First-principles data

hcp Ru, applied [1-100]–[0001] shear of +2.25%; PBEsol+DMFT; largest screened d-shell local moment in the paramagnetic phase: 0.085 μB; largest instantaneous d-shell magnetic moment: 1.585 μB; quasiparticle mass renormalisation: 1.182